Calculated properties

Within r²SCAN, Zr₂CoRu [#225] is found to have a colour CIELAB (L*) of 75, a colour CIELAB (a*) of -1, a colour CIELAB (b*) of -3 and a colour CIELAB (C*) of 3.
Within HSE, LiAlBr4 [I-4] is found to have a theoretical least direct gap of 5.86 eV and a theoretical band gap with spin-orbit coupling of 5.67 eV.
Within HSE, TiV₂O₆ [#12] is found to have a theoretical least direct gap of 2.26 eV.
Within r²SCAN, PrNiGe2 [Cmcm] is found to have a mean Bader basin volume (Pr) of 20.4 Å³, a mean Bader basin volume (Ni) of 14.3 Å³ and a mean Bader basin volume (Ge) of 20.3 Å³.
Within r²SCAN, La₈MgAg₂ [#12] is found to have an elastic constant (C11) of 57.9 GPa, an elastic constant (C12) of 21.9 GPa, an elastic constant (C13) of 16.8 GPa, an elastic constant (C22) of 63.3 GPa, an elastic constant (C23) of 24.8 GPa and an elastic constant (C33) of 62.7 GPa.
Ba₂CoPdO₆ [#12] was studied in HSE, where its sizes of the largest moments within atomic spheres (Co) equals 2.96 μB, its sizes of the largest moments within atomic spheres (O) equals 0.27 μB and its sizes of the largest moments within atomic spheres (Pd) equals 0.13 μB.
Within r²SCAN, Cu₅Au₇Sn [#44] is found to have a nearest neighbours (Cu–Cu) of 2.52 Å, a nearest neighbours (Cu–Au) of 2.60 Å and a nearest neighbours (Au–Sn) of 2.90 Å.
Cs₂PdCl₄ [#123] was studied in HSE, where its theoretical least direct gap equals 3.36 eV and its theoretical band gap with spin-orbit coupling equals 3.26 eV.
I₂Cl [#5] was studied in r2SCAN + spin-orbit coupling, where its valence spin splitting equals 220 meV, its conduction spin splitting equals 87 meV and its conduction spin splitting coefficient α equals 0.69 eV Å.
Within r2SCAN+U shifted to the HSE06 gap, NbVMoO₆ [#15] is found to have a refractive index at long wavelengths of 2.79, an electronic permittivity of 7.77, a refractive index at 589 nm of 2.98, a birefringence at long wavelengths of 0.335, a birefringence at 589 nm of 0.693 and an onset of direct absorption at 1 per μm of 1.20 eV.
Ba₃InN [#12] was studied in r2SCAN+rVV10 (remark: metallic, and in good metals electrons carry most of the heat), where its bulk over shear modulus equals 2.63, its longitudinal sound speed equals 2.51 km/s, its transverse sound speed equals 1.26 km/s, its mean sound speed equals 1.41 km/s, its Debye temperature equals 128 K and its minimum lattice thermal conductivity equals 0.26 W/(m K).
Within r2SCAN+rVV10, Y₆FeBi₂ [#189] is found to have a volume of 28.1 Å³/atom.
K-phase YSiO₂N [#15] was studied in r²SCAN, where its hole mass (at 8° from c) equals 3.5 m_e, its hole mass (at 8° from the normal to the bc plane) equals 9.4 m_e and its hole mass (along b) equals 34 m_e.
C₆H₇NO₆S₂ [#2] was studied in r2SCAN+rVV10, where its formation energy equals -0.42 eV/atom.
Within r²SCAN, ScZrCo₂ [#123] is found to have a volume of 16.0 Å³/atom.
Within r2SCAN+rVV10, IrIn₃F [#65] is found to have a permittivity at 633 nm (ε1) of 1.3 and a permittivity at 633 nm (ε2) of 1.2.
InCl₃ [#148] was studied in r2SCAN+rVV10, where its electron mass (in the ab plane) equals 0.56 m_e and its electron mass (along c) equals 0.59 m_e.
Nb₁₅Rh [#221] was studied in r²SCAN, where its nearest neighbours (Nb–Rh) equals 2.82 Å and its nearest neighbours (Nb–Nb) equals 2.84 Å.
Na₂TlHgCl₆ [#146] was studied in r2SCAN+rVV10, where its electrons per atom (filled shells, Tl 6s) equals 1.5, its band centre from the Fermi level (filled shells, Tl 6s) equals -4.71 eV, its electrons per atom (filled shells, Tl 6p) equals 1.1, its electrons per atom (filled shells, Hg 5d) equals 10, its band centre from the Fermi level (filled shells, Hg 5d) equals -6.52 eV and its electrons per atom (filled shells, Cl 3p) equals 5.6.
Within r²SCAN, CaCoGa [#129] is found to have a states at the Fermi level per eV per atom of its element (Ca 3d) of 0.38, a states at the Fermi level per eV per atom of its element (Co 3d) of 0.45, a states at the Fermi level per eV per atom of its element (Ga 4s) of 0.029 and a states at the Fermi level per eV per atom of its element (Ga 4p) of 0.42.
Within r2SCAN+rVV10, C₁₂H₆O₃ [#15] is found to have a nearest neighbours (C–H) of 1.08 Å, a nearest neighbours (C–C) of 1.36 Å and a nearest neighbours (C–O) of 1.36 Å.
Ca4LaPd5 [P4/mmm] was studied in r²SCAN, where its states at the Fermi level equals 0.32 per eV per atom.
Li4Mn3FeO8 [R-3m] was studied in r2SCAN+U, where its nearest neighbours (Mn–O) equals 1.97 Å, its nearest neighbours (Fe–O) equals 2.04 Å and its nearest neighbours (Li–O) equals 2.04 Å.
Within r²SCAN, ScZr₂In [#123] is found to have a quadrupole coupling size (Zr) of 4.00 MHz, a highest NQR line (Zr) of 1.09 MHz, a field gradient Vzz (In) of -1.97 ×10²¹ V/m², a field gradient's asymmetry (In) of 0.00, a quadrupole coupling size (In) of 36.7 MHz and a highest NQR line (In) of 6.12 MHz.